{"compound": "potassium hexachloromolybdate(IV) (K2MoCl6)", "space_group": "No. 12", "method": "r2SCAN+U+rVV10", "mean Mo spin magnetic moment including the spin polarization it induces [μ_B]": 2}